crystal, system, functional, remark, ¹⁷O C_Q [MHz]
melt-quenched amorphous InGaZnO4 (quench rate 3 K/ps), "O atom (bonded to 1 In, 1 Ga and 1 Zn; 3.51 Å from the defect) at interstitial H (charge -1; as H on metal; nearest metals Zn at 1.6 Å, Zn at 1.8 Å, Ga at 3.0 Å, Zn at 3.4 Å and Zn at 3.4 Å)", HSE06 on r2SCAN geometries, such values missed their lab check; a learned potential made the glass; usually not the lowest form at this charge; includes a lasting rearrangement of the glass, 3.59